Calculated properties

Calculations on GaIn6Zn [Amm2, no. 38] with r2SCAN yield a states at the Fermi level per eV per atom of its element (Zn 3d) of 0.007, a states at the Fermi level per eV per atom of its element (In 5s) of 0.13, a states at the Fermi level per eV per atom of its element (In 5p) of 0.29, a states at the Fermi level per eV per atom of its element (Ga 4s) of 0.11 and a states at the Fermi level per eV per atom of its element (Ga 4p) of 0.37.
Calculations on Ni5AgZn6 [Cmmm] with r2SCAN yield an absorption of a small sphere in water (400 to 700 nm) of 23 μm²/μm³ and an absorption of a small sphere in water (700 to 1350 nm) of 5.4 μm²/μm³.
With r2SCAN, we obtain for Al8GaPd2 [C2/m, no. 12] a nearest neighbours (Al–Al) of 2.43 Å, a nearest neighbours (Ga–Al) of 2.56 Å and a nearest neighbours (Pd–Al) of 2.57 Å.
With r2SCAN, we obtain for Al3Au6La [P1, no. 1] an electrons per atom (filled shells, La 5d) of 2.1, a band centre from the Fermi level (filled shells, La 5d) of -2.87 eV, an electrons per atom (filled shells, La 4f) of 0.2, a band centre from the Fermi level (filled shells, La 4f) of -2.48 eV, an electrons per atom (filled shells, Au 5d) of 9.6 and a band centre from the Fermi level (filled shells, Au 5d) of -5.11 eV.
Calculations on W3BC [Cmcm, no. 63] with r2SCAN yield a states at the Fermi level of 0.37 per eV per atom.
With r2SCAN+U, we obtain for FeTlNa2F6 [R3, no. 146] an electrons per atom (filled shells, F 2p) of 5.7 and a band centre from the valence band top (filled shells, F 2p) of -2.69 eV.
With r2SCAN+U, we obtain for PbNi6Mn2Te3O18 [P63/m] a field gradient Vzz (Pb) of 22.6 ×10²¹ V/m², a field gradient's asymmetry (Pb) of 0.00, a field gradient Vzz (Ni) of -2.08 ×10²¹ V/m², a field gradient's asymmetry (Ni) of 0.39, a quadrupole coupling size (Ni) of 8.14 MHz and a highest NQR line (Ni) of 4.17 MHz.
Calculations on ScInTeSe [R3m] with r2SCAN+rVV10 yield a field gradient Vzz (Sc) of 0.007 ×10²¹ V/m², a field gradient's asymmetry (Sc) of 0.00, a quadrupole coupling size (Sc) of 0.038 MHz, a highest NQR line (Sc) of 0.008 MHz, a field gradient Vzz (In) of -3.34 ×10²¹ V/m² and a field gradient's asymmetry (In) of 0.00.
With r2SCAN, we obtain for TaWGe [P-62m] a reflectance (450 nm) of 54 %, a reflectance (550 nm) of 57 %, a reflectance (633 nm) of 55 % and a reflectance (650 nm) of 54 %.
With r2SCAN, we obtain for Ba2AmB2O6 [C2/m, no. 12] a formation energy of -3.0 eV per atom.
With r2SCAN, we obtain for Gd2Si2O7 [P21/c, no. 14] a bulk modulus of 138 GPa.
With r2SCAN+rVV10, we obtain for MnC6N2H4Br2 [P21, no. 4] a bulk over shear modulus of 2.28, a longitudinal sound speed of 3.08 km/s, a transverse sound speed of 1.62 km/s, a mean sound speed of 1.81 km/s, a Debye temperature of 221 K and a minimum lattice thermal conductivity of 0.59 W/(m K).